formula & symmetry & case & functional & remark & result \\
\hline
gaseous CClI2⁺ & - & cation of: chlorodiiodomethyl radical & ωB97M-V//ωB97X-D3(BJ) & - & spin multiplicity of the lowest electronic state 1 \\
gaseous TeHCl & - & name: chlorohydridotellurium & binary-encounter-Bethe (BEB) theory on Hartree-Fock orbitals with an ωB97M-V threshold & not checked against measurements & kiz (Maxwellian, Te = 2 eV) 4.3e-16 m³/s; kiz (Maxwellian, Te = 3 eV) 2.9e-15 m³/s; kiz (Maxwellian, Te = 5 eV) 1.6e-14 m³/s; kiz (Maxwellian, Te = 10 eV) 7.3e-14 m³/s \\
unpassivated monoclinic HfO2(-111) surface & - & reaction HfCp(NMe2)3 → Hf(C5H5)(NMe2)2* + NMe2* (dissociative adsorption), A = 1.31 nm² per surface cell & r2SCAN+rVV10 & the saddle covers only a later part of the step; the saddle may be that of another motion & ZPE correction to the transition state energy, referenced to the separated reactants 0.01 eV \\
clean (0001) surface of ruthenium & - & Nb atom (bonded to 5 Cl, and to 3 Ru of the surface) of intact adsorbed NbCl5, coverage 0.99 × 10¹⁴ cm⁻² & RPBE ΔSCF on r2SCAN+rVV10 geometries & not checked against measurements; less sure for a transition metal in a compound & Nb 3d5/2 binding energy shift relative to Nb bonded to 5 Cl in gas-phase NbCl5, with the work function of the adsorbate-free surface added -5.17 eV \\
gaseous bis(diethylamino)silane (SiH2(NEt2)2) & - & N atom (bonded to 2 C and Si; one of 2 alike), molecule in vacuo & PBEsol ΔSCF on r2SCAN+rVV10 geometries & - & N 1s core-electron binding energy (CEBE) relative to vacuum after calibration to a single measured line 403.69 eV; N 1s CLS relative to N coordinated to 3 H in an isolated NH3 molecule -1.83 eV \\
cubic Y2O3 & Ia-3 & Ag on Y's site, on the 8a site with 6 O neighbours at a mean 2.28 Å & DD-RSH-CAM & - & most positive stable charge state 2 e \\
gaseous Co(SiCl3)(CO)4 & - & name: tetracarbonyl(trichlorosilyl)cobalt & ωB97M-V//ωB97X-D3(BJ) & - & contribution of cobalt 3d atomic orbitals to the molecular orbital that loses an electron on vertical ionization 67 %; contribution of carbon 2p atomic orbitals to the molecular orbital that loses an electron on vertical ionization 13 %; contribution of oxygen 2p atomic orbitals to the molecular orbital that loses an electron on vertical ionization 11 %; contribution of carbon 2s atomic orbitals to the molecular orbital that loses an electron on vertical ionization 5 %; root-mean-square (RMS) radius of the orbital from which the electron is removed in vertical ionization 1.4 Å \\
Hf0.5Zr0.5O2 (Pca2₁) doped with Sn at 18.8% of the cation sublattice & - & no applied stress, Hf13Zr13Sn6O64 quasirandom supercell (one configuration), homogeneous reversal via polar-spacer layer interchange & r2SCAN+rVV10 & not checked against measurements & energy barrier for polarization reversal 30.0 meV per formula unit; ΔE(reversed − initial), same dopant site occupancy -3.6 meV per formula unit; c-axis spontaneous polarization, half the polarization change on switching 44.7 μC cm⁻² \\
sinoite (disilicon dinitride oxide) & - & interstitial cobalt & HSE06 & a lower state may be missing; less sure for a partly filled d or f shell; a charge may not be stable; the carriers may be the host's own; the host's gap may be too narrow; this method missed its lab check & triple acceptor level (−2/−3) above Ev 6.51 eV; triple acceptor level (−2/−3) below Ec 0.08 eV \\
Mo/o-Hf0.5Zr0.5O2/Mo stack in short circuit ((001)-oriented Pca2_1 film, (110)-oriented metal) & - & single-domain ordered alloy film of 8 cation planes, atomically sharp contacts to bcc molybdenum strained to match it, P with respect to cubic fluorite, 1/2 additional oxygen per outermost cation at the upper contact, polarized toward that contact & PBEsol with a finer k-mesh on r2SCAN+rVV10 geometries & not checked against measurements; includes any change in the interface's reconstruction & oxidation energy of the stoichiometric interface (relative to O2 at 0 K, uncorrected) -4.24 eV per O added \\
zinc-blende GeSi & F-43m & Nb on Si's site, ordered model, charge -1, 2 unpaired electrons, no free-carrier scattering, 1e20 defects/cm³ & HSE06 (partly with r2SCAN force constants) + T-matrix and Boltzmann transport & the same calculation in r2SCAN missed its lab check on dopants that give free carriers; leaves out scattering by the defect's spin or reorientation; from a small supercell, whose images affect the defect strongly; the real, disordered material conducts heat much less well & κ_lat at 300 K with boundary scattering (L = 20 nm) 7.41 W m-1 K-1; κ_lat at 300 K with boundary scattering (L = 100 nm) 14.2 W m-1 K-1; κ_lat at 300 K with boundary scattering (L = 1000 nm) 23.7 W m-1 K-1 \\
the reaction SiCl3* → SiCl2* + Cl* on Si-terminated CoSi2(111) & - & - & r2SCAN+rVV10//rev-vdW-DF2 & the same calculation in rev-vdW-DF2 missed its lab check & activation barrier relative to the adsorbed reactant 0.31 eV \\